Calculated properties

LiCu2SbS4 [Pc] by GGA-PBEsol => alloy formation enthalpy from the Pmn21 parent compounds Cu3SbS4 and Li3SbS4 4.086 meV per atom